First-principles data

According to optB88-vdW, Mo5Ru2 in C2/m, no. 12 (remark: doubtful: it includes the strain energy of another functional's geometry) has a heat of formation of 0.19 eV/atom.
At the WC level, ScPdNiGa in F-43m, no. 216 (remark: doubtful: it includes the strain energy of another functional's geometry) shows a heat of formation of -0.71 eV/atom.
According to PET-OMat-S (machine-learned potential), Hf3Pd in Pm-3n, no. 223 has a heat of formation of -0.27 eV/atom.
At the GGA-PBEsol level, NaGeO in I4/mmm, no. 139 shows a heat of formation of -1.04 eV/atom.
According to r²SCAN+rVV10, SnSb4Te7 in P-3m1 has a heat of formation of -0.16 eV/atom. Measurements on SnSb4Te7 (P-3m1) find a formation enthalpy of -202.4 kJ/mol (298 K, EMF measurements).
According to r²SCAN, Mn2Ir4TlAl in P4/mmm (remark: not the ground state) has a heat of formation of -0.31 eV/atom.
According to r²SCAN, Fe9Se8 in Fm-3m, no. 225 (remark: doubtful: it includes the strain energy of another functional's geometry) has a heat of formation of -0.16 eV/atom.
At the GGA-PBEsol level, MgNi5Sn in P4/mmm, no. 123 shows a heat of formation of -0.01 eV/atom.
At the DFT-LDA level, Hf2S3 in C2/m, no. 12 shows a heat of formation of -1.79 eV/atom.
According to GGA-PBEsol, Cs5KBi2 in P-6m2, no. 187 has a heat of formation of -0.38 eV/atom.
According to PET-MAD-S 1.6 (machine-learned potential), MgLaAgSn2 in I-4m2 has a heat of formation of -0.54 eV/atom.
According to r²SCAN, Hf2Ta3Si4 in P21/c has a heat of formation of -0.80 eV/atom.
At the GGA-PBEsol level, CaZn7O8 in P3m1, no. 156 shows a heat of formation of -1.65 eV/atom.
At the HSE level, CaGd3Cd12 in P-6m2, no. 187 (remark: doubtful: it includes the strain energy of another functional's geometry) shows a heat of formation of -0.27 eV/atom.
At the r²SCAN level, Ga3Al3P4N2 in P3m1, no. 156 shows a heat of formation of -0.54 eV/atom.
According to GGA-PBEsol, Rb3RhH6 in Fm-3m has a heat of formation of -0.35 eV/atom.